First-principles data

crystal, space group, case, theory, remark, isotropic component of the tin-119 hyperfine tensor [MHz], axial hyperfine parameter b(¹¹⁹Sn) in A∥ = a + 2b [MHz]
rutile O2Sn, P42/mnm, "Al–vacancy complex (Al_Sn–Vac_O), charge +2, spin 1/2, about Cs symmetry, nucleus: Sn with 6 O at 2.04 to 2.10 Å, 4.91 Å from the atom with the most spin, mean of 2 alike", DD-PBE0 on HSE06 geometries, the isotropic part lacks core polarization, 10.9, -0.47